Simulation summary

An O atom (bonded to 2 In and 2 Zn; 3.53 Å from the defect) at interstitial H (charge +1; as a hydroxyl; nearest metals Zn at 2.5 Å, In at 2.8 Å, In at 2.8 Å, Ga at 3.0 Å and In at 3.1 Å) in InGaZnO4 (amorphous, quench rate = 270 K/ps) was studied in DFT (r2SCAN) (remark: such values missed their lab check; a learned potential made the glass), where its ¹⁷O QCC (C_Q) equals 3.03 MHz and its η (EFG) equals 0.82.